Calculated properties

| Compound | System | Theory | Remark | Initial-state part of the defect-induced Ge 2p BE shift (same atom, with vs. without the defect) [eV] | Screening part of the defect-induced Ge 2p core-level shift (same atom, with vs. without the defect) [eV] |
|---|---|---|---|---|---|
| coherently strained Si0.5Ge0.5 on (001) silicon | Ge atom (bonded to 1 Si at 2.41 Å and 2 Ge at 2.45 to 2.52 Å; 2.1 Å from the defect's centre; 6.2 Å into the Si0.5Ge0.5 from the interface) at a Si vacancy (charge -1; spin moment 1 μB; 4.9 Å into the Si0.5Ge0.5 from the interface) in a stack | PBEsol ΔSCF on HSE06 geometries | atoms' shifts narrowly missed their lab check; one small model of the interface | -0.48 | -0.18 |